Simulation summary

1. monoclinic ZrO2 (P2_1/c), chlorine–vacancy defect pair (ClO–VO), charge 0, spin 1/2, on the O site with 3 Zr at a mean 2.09 Å and the O site with 3 Zr at a mean 2.09 Å, about C1 symmetry, nucleus: Zr with 7 O at 2.06 to 2.25 Å, 3.36 Å from the atom with the most spin: DD-PBE0 on HSE06 geometries (remark: hardly checked against measurements for such a metal; much of the isotropic part may be the PAW potential's error; the isotropic part is numerically unsure by about 3 MHz; the orbital term is left out, and may be large; the isotropic part lacks core polarization) ⁹¹Zr isotropic hyperfine coupling constant -4.73 MHz
2. HfZrO4 (Pc), fluorine–yttrium defect pair (FO–YHf), polar orthorhombic phase, Hf and Zr in alternate (001) planes, charge -1, spin 1/2, on the O site with 1 Hf and 2 Zr at a mean 2.11 Å, about C1 symmetry, nucleus: Zr with 7 O at 2.07 to 2.21 Å, 3.31 Å from the atom with the most spin: r²SCAN on HSE06 geometries (remark: hardly checked against measurements for such a metal; this charge is never the stable one; much of the isotropic part may be the PAW potential's error; the isotropic part is numerically unsure by about 3 MHz; the orbital term is left out, and may be large; the isotropic part lacks core polarization; in a test radical the isotropic part was over 25% off the all-electron value) ⁹¹Zr isotropic hyperfine coupling constant 20.9 MHz